Simulation summary

Q: What does hybrid DFT (HSE06) give for an interstitial N2 molecule in amorphous In-Ga-Zn oxide (In:Ga:Zn = 2:1:2) (at a site beside a void where it rests at charge 0 as an N2 molecule, with N bonded to no metal, and N bonded to no metal, Fermi level at the conduction band minimum, against N2 gas) (remark: a learned potential made the glass; not checked against measurements; without dispersion; one site in one model; includes a lasting rearrangement of the glass)?
A: The E_f (q = 0) is 1.74 eV.

Q: What does DFT (r2SCAN) give for F diffusion along the Σ5(210)[001] STGB in fcc Rh (remark: this method missed its lab check)?
A: The Arrhenius activation energy for diffusion along [001], including any point-defect formation term is 0.77 eV, the Arrhenius activation energy for diffusion along [1-20], including any point-defect formation term is 1.13 eV, the activation energy in the easiest direction minus the bulk value is -1.69 eV and the difference between grain-boundary and bulk activation energies plus segregation energy (lowest-barrier direction) is -3.06 eV.

Task: estimate the r²SCAN+rVV10 + harmonic transition-state theory on rescaled rev-vdW-DF2 geometries and vibrations result for inward diffusion of O at the Si-terminated IrSi(011) surface (axes b < a < c, the most weakly bound atom of an adsorbed layer of 5.1 O atoms/nm² (4 per cell), with the others left on the surface, from its most stable site on the surface to that up to 2.15 Å deep) (remark: not checked against measurements; the layer reconstructs the surface, and other reconstructions may be lower; metastable, as a structure with a displaced host atom lies lower; a whole plane shifted sideways, so it may depend on the slab's size; rough, as the saddle is mainly a motion of other atoms; the saddle leads to a state with another adatom moved).
Answer: common logarithm of the first-order rate constant (s⁻¹) at 200 °C -1.5, common logarithm of the first-order rate constant (s⁻¹) at 300 °C 1.0 and common logarithm of the first-order rate constant (s⁻¹) at 400 °C 2.8

Q: What does PBEsol on HSE06 geometries give for Y on Hf's site next to interstitial H in HfO2 (Pca21) (charge +1, spin 1/2, about C1 symmetry, nucleus: Hf with 7 O at 2.03 to 2.31 Å, 4.53 Å from the atom with the most spin) (remark: the electron may be partly the host's own)?
A: The net spin within the atom's Voronoi cell is 0.001 electrons.

Q: What does DFT (r2SCAN) give for an ordered alloy formed by replacing 1 out of every 8 Ga atoms with Al in gallium arsenide (GaAs) (F-43m) (cell formula Ga7AlAs8, SG F-43m, charge 0, shear plane (111), shear direction [11-2], other σij = 0)?
A: The volumetric strain at a shear strain of 21% is -0.9 %, the volumetric strain at a shear strain of 24.5% is -1.3 %, the volumetric strain at a shear strain of 28% is -1.8 %, the volumetric strain at a shear strain of 31.5% is -2.4 %, the volumetric strain at a shear strain of 35% is -3.1 % and the volumetric strain at a shear strain of 38.5% is -4.0 %.

Task: estimate the r²SCAN+rVV10 result for initially bare Si(100), with buckled dimers (p(2×2)), after adsorbing 3.4 S per nm² (1.18 nm² cell) (remark: a rebuilt layer, which a real surface needn't reach; this method missed its lab check on level shifts).
Answer: valence band maximum of the slab's upper half relative to vacuum -5.98 eV and lowest unoccupied state in the upper half of the slab, referenced to the vacuum level -5.23 eV

Q: What does rev-vdW-DF2 give for the reaction Ti(N(CH3)2)2Cl2* → Ti(CH3NCH2)(N(CH3)2)Cl2* + H* on Si-terminated C54-TiSi2(111) precovered with 7.3 CH3 per nm² (surface cell area 1.36 nm²) (remark: this method missed its lab check on clean surfaces' barriers; the layer has a lower arrangement that the search missed; the surface itself rearranges; counts from the reactant's rearranged layer; may include a further rebuilding of the surface)?
A: The ETS relative to the gas-phase reactant is 1.11 eV.

Q: What does PBEsol + non-self-consistent spin-orbit coupling on rescaled r²SCAN geometries give for a free-standing (11-20) slab, 0.64 nm thick, of hexagonal Al3Ir (P63/mmc) (thickness of 3 atomic planes)?
A: The N(EF) is 0.378 states/(eV atom).

Task: estimate the r²SCAN+rVV10 result for a surface Ta atom (bonded to 5 N, and to N of the adsorbate; 0.6 Å below the adsorbate-free surface's top heavy atom; one of 3 alike) beside reacted Sn(NMe2)4 (split into C6H18N3Sn (on Ta) and C2H6N (on Ta)) on clean, distorted cubic TaN(100) surface (adsorbed at a surface density of 0.65 × 10¹⁴ per cm²) (remark: the thin slab distorts; the surface is metastable, as it has a lower form; other products may be lower).
Answer: Ta-N bond length (min) 2.16 Å, longest Ta–N bond length 2.24 Å and substrate–adsorbate bond distance d(Ta–N) 2.31 Å

Q: What does hybrid DFT (HSE06) give for the Ni_Si defect in 3C-silicon carbide (F-43m) (3C polytype, charge +1, spin 1/2, about C3v symmetry, nucleus: Si with 4 C at 1.87 to 1.91 Å, 3.08 Å from the atom with the most spin, mean of 6 alike)?
A: The net spin within the atom's Voronoi cell is 0.000 electrons and the d-orbital spin population in the atom's PAW sphere is -0.001 electrons.

Q: What does rev-vdW-DF2 on r²SCAN+rVV10 geometries give for one Kr atom in GeSe2 in the amorphous state (remark: not checked against measurements; a learned potential made the glass; in some cells counted from a lower form of the glass)?
A: The incorporation energy at the lowest-energy site (relative to the isolated gas species, negative if bound, median of 5 supercells) is -0.19 eV.

Task: estimate the DFT (r2SCAN) result for C on O's site next to interstitial H in HfZrO4 (Pc) (on the O site with 2 Hf + 1 Zr neighbours at a mean 2.11 Å, net spin 1 μB at charge 0 and 0 μB at charge -1, in a metastable form at charge -1) (remark: one charge is never the lowest (negative U); such energies were too low in their lab check).
Answer: vertical luminescence energy for conduction-band electron capture, initial defect charge 0 1.31 eV and vertical photoionization energy for electron emission from charge state -1 3.41 eV